crystal	space group	system	functional	work function [eV]
TiTa8	No. 139	(100) face, thickness t = 9.8 Å	r2SCAN+SOC	3.77
VGe2 (vanadium digermanide)	No. 139	(100) face, thickness t = 9.7 Å	DFT-PBEsol	4.76
Y6Rh5Ga	No. 71	(001) face, thickness t = 21.7 Å	N12	3.05
NbW	-	slab model of the (111) surface, ca. 7 Å thick, outermost niobium exchanged for molybdenum	HLE17	4.51
Mg2NbPd3	No. 123	(110) face, thickness t = 10.3 Å	DFT (LDA)	4.38
Hf5Mn4Ga	P4/mmm	(110) surface, 6.7 Å film	DFT-PBEsol	4.41
Ti2WGe2	No. 127	(101) face, thickness t = 12.3 Å	DFT (r2SCAN)	4.02
Sc3Au2Cu	P4/mmm	(110) surface, 4.7 Å film	DFT-PBEsol	3.67